A surface Ru atom (bonded to 9 Ru, and to N of the adsorbate; 1.1 Å below the adsorbate-free surface's top heavy atom) beside the adsorbed product of the step Ti(NMe2)4 → Ti(NMe2)3* + NMe2* on O(2×2)/Ru(0001) surface with hcp-site O at 1/4 ML coverage (coverage 0.99 per nm²) was studied in r²SCAN on r²SCAN+rVV10 geometries (remark: the product may have lower forms), where its Bader atomic charge q(Ru) in the electronic ground state equals 0.15 e and its final-state partial charge on Ru from Bader analysis, including the charge of the core hole equals -0.16 e.